formula	symmetry	case	method	remark	result
cubic Rh2CuO4	Fd-3m	+1% (001) biaxial strain	GGA-PBE	doubtful	near-Fermi-level density of states (DOS, window half-width ≈ 0.4 eV) 0.654 states/eV per atom; spin polarisation of the electronic states near the Fermi level -19.44 %
orthorhombic Ni8CoFe2Mn	Pmm2	-	r²SCAN	-	near-Fermi-level density of states (DOS, window half-width ≈ 0.4 eV) 0.555 states/eV per atom; spin polarisation of the electronic states near the Fermi level -41.23 %; largest on-site spin moment 3.613 μ_B
monoclinic WZrO4	Pc	-	GGA-PBE	-	near-Fermi-level density of states (DOS, window half-width ≈ 0.4 eV) 0.381 states/eV per atom
FeRu	Pm-3m	+2% biaxial strain in the (001) plane, other dimensions held	RPBE	-	near-Fermi-level density of states (DOS, window half-width ≈ 0.4 eV) 1.002 states/eV per atom; largest on-site spin moment 2.697 μ_B
hexagonal Sn2CoFe	P6/mmm	-	GGA-PBE	-	near-Fermi-level density of states (DOS, window half-width ≈ 0.4 eV) 0.807 states/eV per atom; spin polarisation of the electronic states near the Fermi level -11.95 %; largest on-site spin moment 1.915 μ_B
orthorhombic TaNb2GeO8	Pmm2	8 GPa	AM05	-	near-Fermi-level density of states (DOS, window half-width ≈ 0.4 eV) 0.380 states/eV per atom
orthorhombic MoTa3O8	Immm	20 GPa	GGA-PBEsol	-	near-Fermi-level density of states (DOS, window half-width ≈ 0.4 eV) 0.375 states/eV per atom; spin polarisation of the electronic states near the Fermi level -4.55 %
zeta-Fe2N-type ditungsten carbide	-	-	LAK	-	near-Fermi-level density of states (DOS, window half-width ≈ 0.4 eV) 0.437 states/eV per atom
monoclinic Mo6C5	C2/m	-	GGA-PBEsol	-	near-Fermi-level density of states (DOS, window half-width ≈ 0.4 eV) 0.591 states/eV per atom
trigonal WSiC2	P3m1	4 GPa	GGA-PBEsol	-	near-Fermi-level density of states (DOS, window half-width ≈ 0.4 eV) 0.329 states/eV per atom
monoclinic MoW2Ta	C2/m	C2/m atomic arrangement with 67% mixed pairs	LDA	doubtful	near-Fermi-level density of states (DOS, window half-width ≈ 0.4 eV) 0.450 states/eV per atom
WS2	P21/c	-2% uniaxial strain along [001]	GFN1-xTB (tight binding)	-	near-Fermi-level density of states (DOS, window half-width ≈ 0.4 eV) 0.220 states/eV per atom; elastic strain energy 3.558 meV per atom; stress along the uniaxial loading direction (positive for tension) -3.642 GPa
pyrite-type gold diantimonide	-	-	LDA	-	near-Fermi-level density of states (DOS, window half-width ≈ 0.4 eV) 0.401 states/eV per atom
CrFeRh2	I4/mmm	-	r²SCAN	-	near-Fermi-level density of states (DOS, window half-width ≈ 0.4 eV) 1.089 states/eV per atom; spin polarisation of the electronic states near the Fermi level 7.56 %; largest on-site spin moment 2.997 μ_B
HfNbO4	Pc	-	GGA-PBE	-	near-Fermi-level density of states (DOS, window half-width ≈ 0.4 eV) 0.419 states/eV per atom
trigonal W2Ta2Se5Te3	P3m1	-2.25% (0001) biaxial strain	r²SCAN	doubtful: the average over energy may be far from the value at the Fermi level itself, and can even change the other way	near-Fermi-level density of states (DOS, window half-width ≈ 0.4 eV) 0.433 states/eV per atom